At the rev-vdW-DF2 level, N atom adsorbed on Ir(111) at a N precoverage of 3.9 nm⁻² (slab cell with a surface area of 1.03 nm²) (remark: this method missed its lab check on clean surfaces) shows a formation energy (against NH3(g) and H2(g)) of 1.02 eV and a change in adsorption energy from the clean surface (positive if weaker) of 0.52 eV.